{"formula": "Cu2HgGeS3Te", "sg": "Cm", "case": "(0 1 0)-oriented surface, slab thickness = 7.9 Å", "xc": "r2SCAN meta-GGA", "calculated smallest direct gap [eV]": 1.456}
{"formula": "hexagonal CrSi2", "case": "Nb at the Si position, substitution level 1/18", "xc": "PET-OMAD-S (machine-learned potential)", "substitution energy [eV]": 1.68}
{"formula": "Na2SVO4F3", "sg": "P-1", "case": "neutral interstitial H atom, 44-site supercell", "xc": "r²SCAN+D3(BJ)", "net spin moment of the cell [μB]": 9, "largest spin moment on one atom [μB]": 1.863}
{"formula": "Sr2Ag3Zn", "sg": "Fmmm", "case": "Mg at the Zn position, substitution level 1/6", "xc": "MACE-MPA-0 (machine-learned potential)", "substitution energy [eV]": 0.32}
{"formula": "KO2Cl", "sg": "Cmcm", "case": "Se at the Cl position, substitution level 1/8", "xc": "r2SCAN meta-GGA", "net spin moment of the cell [μB]": 1}
{"formula": "MgHgO2", "sg": "C2/c", "case": "(0 0 1)-oriented surface, slab thickness = 10.7 Å", "xc": "rSCAN", "ionization energy [eV]": 6.06}
{"formula": "Sr2PdAg3Sb4", "sg": "P-4m2", "case": "neutral Pd vacancy defect, 40-site supercell", "xc": "HSE06 hybrid DFT", "density of states within about 0.4 eV of the Fermi level [states/eV per atom]": 0.334}
{"formula": "Cd9Se3Te5S", "sg": "P3", "case": "far pair", "xc": "GGA-PBEsol", "interaction energy of the pair (negative for attraction) [eV]": -0.033}
{"formula": "Zr2FeIn", "sg": "P4/mmm", "xc": "GGA-PBEsol", "bulk modulus [GPa]": 114}
{"formula": "ScFeAl2", "sg": "P4/mmm", "xc": "GGA-PBEsol", "remark": "doubtful: it relaxed to a cell whose proportions differ from the given one's by over 8%", "formation energy [eV/atom]": -0.38}
{"formula": "PdNi3Ga3Al", "sg": "R3", "case": "neutral Ni-on-Al antisite, 32-atom cell, from the pure elements", "xc": "GGA-PBEsol", "formation energy [eV]": 1.98}
{"formula": "MoNi5", "sg": "F-43m", "case": "Fe substituting for Mo, 1 in 4", "xc": "DFT-LDA", "density of states within about 0.4 eV of the Fermi level [states/eV per atom]": 1.088, "spin polarisation near the Fermi level [%]": -4.15, "net spin moment of the cell [μB]": 5.162, "largest spin moment on one atom [μB]": 3.061}
{"formula": "Hf4ZnN2S", "sg": "P-6m2", "case": "C at the N position, substitution level 1/8", "xc": "r²SCAN+rVV10", "density of states within about 0.4 eV of the Fermi level [states/eV per atom]": 0.271}
{"formula": "WAlO4", "sg": "P2_1/c", "case": "(0 1 0)-oriented surface, slab thickness = 4.5 Å", "xc": "GGA-PBEsol", "density of states within about 0.2 eV of the Fermi level [states/eV per atom]": 0.205}
{"formula": "Ag2Cd4InGaSe8", "sg": "Amm2", "xc": "PET-OMat-S (machine-learned potential)", "shear modulus (Hill average) [GPa]": 15.48, "Young's modulus (Hill average) [GPa]": 41.65, "highest zone-centre vibration of the computed cell [cm⁻¹]": 214.9, "energy of mixing from AgCd2GaSe4 and AgCd2InSe4 in the I-42m structure [meV/atom]": 2.626, "Poisson's ratio (Hill average)": 0.345, "longitudinal speed of sound in a polycrystal [km/s]": 3.491}
{"formula": "HfPd4Al3", "sg": "R-3m", "case": "Ta substituting for Hf, 1 in 4", "xc": "rev-vdW-DF2", "remark": "doubtful: it includes the strain energy of another functional's geometry", "substitution energy [eV]": 1.57}
{"formula": "CdGa4O7", "sg": "C2/c", "case": "Ni substituting for Ga (site 2 of 2), 1 in 8", "xc": "DFT-LDA", "remark": "doubtful: it includes the strain energy of another functional's geometry", "substitution energy [eV]": 4.40}
{"formula": "HfZr2TiS8", "sg": "Pm", "case": "2D form, layer count 2", "xc": "MGGAC", "electron affinity [eV]": 5.76}
{"formula": "ZnTiN2", "sg": "Pna2_1", "case": "(0 1 0)-oriented surface, slab thickness = 6.5 Å", "xc": "HSE06 hybrid DFT", "calculated band gap [eV]": 2.85}
{"formula": "NbSe2", "sg": "P-6m2", "case": "Ge at the Se position (site 4 of 4), substitution level 1/24", "xc": "rVV10", "lattice constant a [Å]": 3.492, "lattice constant c [Å]": 25.44, "mean distance from the doped site to its 3 nearest neighbours [Å]": 3.029, "change in volume per atom [%]": -1.046}
{"formula": "Co2B", "sg": "I4/mcm", "case": "Pd at the Co position, substitution level 1/16", "xc": "GGA-PBEsol", "substitution energy [eV]": 0.92}
{"formula": "CaRuO3", "sg": "Pnma", "case": "(001) surface, 5.3 Å film", "xc": "GGA-PBEsol", "surface energy [J/m2]": 1.32}
{"formula": "Sc8Hf2Zr", "sg": "P-1", "case": "Nb at the Sc position (next to 2 Hf, 9 Sc and 1 Zr), substitution level 1/24", "xc": "GGA-PBEsol", "density of states within about 0.4 eV of the Fermi level [states/eV per atom]": 1.475}
{"formula": "Ge5Si3C6", "sg": "P1", "case": "neutral Ge interstitial, 28-atom cell, μ_i = μ_i(pure element)", "xc": "HSE06 hybrid DFT", "remark": "doubtful: it includes the strain energy of another functional's geometry", "formation energy [eV]": 4.73}
{"formula": "Ta4W3Mo4", "sg": "C2/m", "xc": "PET-OMAD-S (machine-learned potential)", "formation energy [eV/atom]": -0.08}
{"formula": "PdPt3Ge2", "sg": "Pmc2_1", "case": "(1 1 0)-oriented surface, slab thickness = 9.9 Å", "xc": "HSE06 hybrid DFT", "density of states within about 0.2 eV of the Fermi level [states/eV per atom]": 0.268}
{"formula": "InPO4", "sg": "I41/amd", "case": "Pb substituting for In, 1 in 8", "xc": "GGA-PBEsol", "net spin moment of the cell [μB]": 0.939, "largest spin moment on one atom [μB]": 0.252}
{"formula": "La2SnO5", "sg": "Pbam", "xc": "SCAN+rVV10", "formation energy [eV/atom]": -3.14}
{"formula": "NaBTiO4", "sg": "I-4", "case": "(1 0 0)-oriented surface, slab thickness = 7.4 Å", "xc": "r²SCAN+D3(BJ)-ATM", "ionization energy [eV]": 5.45}
{"formula": "Mg3Ir2RhSn3", "sg": "P-62m", "xc": "r2SCAN meta-GGA", "lattice constant a [Å]": 7.539, "lattice constant c [Å]": 3.268}
{"formula": "2H-MoS2", "sg": "P6_3/mmc", "case": "Hf at the Mo position, with 25% hafnium", "xc": "HSE06+D3(BJ)", "calculated gap between filled and empty levels [eV]": 0.000}
{"formula": "K2AuAgO4", "sg": "Amm2", "case": "(0 1 0)-oriented surface, slab thickness = 4.3 Å", "xc": "DFT-LDA", "remark": "doubtful: it includes the strain energy of another functional's geometry", "surface energy [J/m2]": 0.27}